First-principles data

r²SCAN run on orthorhombic CaCdMg in Amm2 finished: ρ = 3.76 g/cm3, energy relative to competing phases = -4 meV per atom, cohesive energy of the solid = 1.90 eV atom⁻¹, DOS at E_F = 0.49 per eV per atom
r²SCAN run on wolframite-type InO₄V finished: ρ = 5.79 g/cm3, energy relative to competing phases = 57 meV per atom, cohesive energy of the solid = 5.30 eV atom⁻¹ [measured: InO4V (phase not stated): density 4.61 g/cm³ (crystalline phase)]
r²SCAN run on hexagonal BeN₂W in P6₃mc finished: ρ = 10.35 g/cm3, energy relative to competing phases = -92 meV per atom, cohesive energy of the solid = 6.25 eV atom⁻¹
r²SCAN run on trigonal LaNiY₆ in P3̄m1 finished: ρ = 4.83 g/cm3, energy relative to competing phases = 63 meV per atom, cohesive energy of the solid = 4.20 eV atom⁻¹, DOS at E_F = 0.76 per eV per atom